{"compound": "the reaction cyclo[CCCHCHCHCH]* → CCHCHCHCHC* on Mo(110)", "method": "rev-vdW-DF2", "remark": "not checked against measurements", "reaction energy (each species adsorbed separately) [eV]": -0.53}
{"compound": "the reaction RuO(Me-amd)* → RuO* + Me-amd* on Ru(10-15)", "system": "Me-amd: N,N'-dimethylacetamidinate", "method": "RPBE//rev-vdW-DF2", "remark": "this method puts whole depositions too far uphill", "reaction energy (each species adsorbed separately) [eV]": -0.78}